Computed values

Formula & Symmetry & System & Method & Result & experiment \\
\hline
cubic neodymium hexaboride & #221 & - & r²SCAN & density 4.94 g/cm³; energy above competing phases -94 meV/atom; states at Fermi level 0.11 per eV per atom & density = 4.93 g/cm³ (cubic, 298 K) \\
niobium trisulphide-I & - & - & r2SCAN+D4 & density 4.05 g/cm³; energy above competing phases 19 meV/atom & density = 4.143 g/cm³ (distorted ZrSe3 type) \\
ThPSe & I4/mmm & - & r2SCAN+rVV10 & density 8.21 g/cm³; cohesive energy 5.87 eV/atom; states at Fermi level 0.264 per eV per atom & - \\
trigonal mercury dibromide & #164 & - & r2SCAN+rVV10 & density 6.80 g/cm³; energy above competing phases 19 meV/atom; cohesive energy 1.76 eV/atom & HgBr2 (Cmc21): cohesive energy = 1.57 eV per atom (heats of formation); HgBr2 (orthorhombic, Cmc21): density = 6.053 g/cm³ (specific gravity) \\
Th4Re3Tc3Al2 & P-6m2 & - & r²SCAN & density 12.92 g/cm³; energy above competing phases 34 meV/atom; cohesive energy 6.28 eV/atom; states at Fermi level 0.86 per eV per atom & - \\
orthorhombic Cs$_{2}$PbSe$_{2}$ & #72 & - & r²SCAN & density 4.78 g/cm³; energy above competing phases -17 meV/atom; cohesive energy 2.92 eV/atom & - \\
tetragonal Li$_{2}$PbSnS$_{4}$ & #121 & - & r2SCAN+rVV10 & density 4.44 g/cm³; energy above competing phases 19 meV/atom; cohesive energy 3.71 eV/atom & - \\
rhombohedral Ti$_{6}$VC & #160 & - & r²SCAN & density 4.75 g/cm³; cohesive energy 5.25 eV/atom; states at Fermi level 0.992 per eV per atom & - \\
tetragonal BaMg$_{2}$Al$_{2}$ & #139 & - & r²SCAN & density 2.89 g/cm³; energy above competing phases 26 meV/atom; cohesive energy 2.69 eV/atom; states at Fermi level 0.46 per eV per atom & - \\
ThPa3Co4Sn4 & P-62m & - & r²SCAN & density 11.34 g/cm³; energy above competing phases 72 meV/atom; cohesive energy 5.08 eV/atom; states at Fermi level 0.70 per eV per atom & - \\
rhombohedral SrSiH$_{6}$ & #166 & - & r2SCAN+rVV10 & density 2.63 g/cm³; energy above competing phases 7 meV/atom; cohesive energy 2.89 eV/atom & - \\
cubic Cu$_{3}$AlS$_{4}$ & #215 & - & r2SCAN+rVV10 & density 4.06 g/cm³; energy above competing phases 3 meV/atom; cohesive energy 4.18 eV/atom; states at Fermi level 0.71 per eV per atom & - \\
monoclinic Ba$_{2}$AcN$_{2}$I & #7 & NM calculation & r2SCAN+rVV10 & density 6.64 g/cm³; cohesive energy 4.53 eV/atom & - \\
TiNb2Al & P42/mmc & - & r²SCAN & density 6.31 g/cm³; energy above competing phases 52 meV/atom; cohesive energy 5.52 eV/atom; states at Fermi level 1.17 per eV per atom & - \\
rhombohedral sodium trichloride & #166 & - & r2SCAN+rVV10 & density 1.94 g/cm³; cohesive energy 2.37 eV/atom & - \\
monoclinic LiSn & #10 & - & r2SCAN+rVV10 & density 5.15 g/cm³; energy above competing phases -22 meV/atom; cohesive energy 2.89 eV/atom; states at Fermi level 0.26 per eV per atom & - \\
rhombohedral LaBN$_{2}$ & #166 & - & r²SCAN & density 4.39 g/cm³; energy above competing phases 91 meV/atom; cohesive energy 6.40 eV/atom & - \\
orthorhombic Zr$_{3}$B$_{4}$ & #71 & - & r²SCAN & density 6.20 g/cm³; energy above competing phases 38 meV/atom; cohesive energy 6.85 eV/atom; states at Fermi level 0.41 per eV per atom & - \\
tetragonal InGa$_{5}$ & #119 & - & r²SCAN & density 6.47 g/cm³; cohesive energy 2.65 eV/atom; states at Fermi level 0.353 per eV per atom & - \\
hexagonal BaSn$_{4}$ & #191 & - & r²SCAN & density 6.44 g/cm³; energy above competing phases 82 meV/atom; cohesive energy 3.35 eV/atom; states at Fermi level 0.42 per eV per atom & - \\
PdIn & P6/mmm & - & r²SCAN & density 9.04 g/cm³; energy above competing phases 20 meV/atom; cohesive energy 3.80 eV/atom; states at Fermi level 0.40 per eV per atom & - \\
monoclinic LiAuS$_{2}$ & #8 & - & GGA-PBE & density 5.08 g/cm³; energy above competing phases 65 meV/atom; cohesive energy 3.19 eV/atom & - \\
tetragonal ThSiS & #139 & - & r²SCAN & density 7.37 g/cm³; energy above competing phases -30 meV/atom; cohesive energy 6.02 eV/atom; states at Fermi level 0.16 per eV per atom & ThSiS (tetragonal, P4/nmm): density = 7.42 g/cm³ (powder, calculated from X-ray cell) \\
tetragonal W$_{4}$Ir & #87 & - & r²SCAN & density 19.67 g/cm³; cohesive energy 7.67 eV/atom; states at Fermi level 1.006 per eV per atom & - \\